crystal	space group	functional	modulus of rigidity (Hill average) [GPa]	Young's modulus (Voigt–Reuss–Hill average) [GPa]	C11 [GPa]	C12 [GPa]	C13 [GPa]	C33 [GPa]
Zn3S2Te	P3m1	PET-OMAD-S (machine-learned potential)	28.21	73.68	108.3	42.96	36.45	121.8
Mn₂TeSe	#156	MACE-MPA-0 (machine-learned potential)	13.47	36.27	59.28	30.84	27.85	61.89